Computed values

| Formula | Symmetry | Method | Result | lab value |
|---|---|---|---|---|
| Lu2TaReN6 | Pc | r²SCAN+rVV10 | volumetric mass density 11.44 g/cm3; ΔE vs. competing phases 42 meV atom⁻¹; E_coh per atom 6.64 eV per atom | - |
| ScAl3 | I4/mmm | DFT (r2SCAN) | volumetric mass density 3.02 g/cm3; ΔE vs. competing phases 54 meV atom⁻¹; E_coh per atom 4.13 eV per atom; N(EF) 0.42 per eV per atom | ScAl3 (Pm-3m): density = 3.032 g/cm³ (X-ray density) |
| CaZn2P2 | P-3m1, No. 164 | r²SCAN+rVV10 | volumetric mass density 4.11 g/cm3; ΔE vs. competing phases -105 meV atom⁻¹; E_coh per atom 3.38 eV per atom | - |
| Ti2Ta2O | C2/m | DFT (r2SCAN) | volumetric mass density 10.75 g/cm3; N(EF) 0.785 per eV per atom | - |
| orthorhombic MnP | - | DFT (r2SCAN) | volumetric mass density 5.78 g/cm3; ΔE vs. competing phases -54 meV atom⁻¹; E_coh per atom 3.87 eV per atom; N(EF) 0.47 per eV per atom | density = 5.71 g/cm³ |
| Ca5Au3 | I4/mcm, No. 140 | DFT (r2SCAN) | volumetric mass density 5.92 g/cm3; ΔE vs. competing phases -1 meV atom⁻¹; E_coh per atom 3.30 eV per atom; N(EF) 0.56 per eV per atom | - |
| RbNaMg2F6 | Cmcm | DFT (r2SCAN) | volumetric mass density 3.57 g/cm3; ΔE vs. competing phases 32 meV atom⁻¹; E_coh per atom 4.55 eV per atom | - |
| Rb2CuRhBr6 | P-3m1 | r²SCAN+rVV10 | volumetric mass density 4.82 g/cm3; ΔE vs. competing phases 19 meV atom⁻¹; E_coh per atom 3.15 eV per atom | - |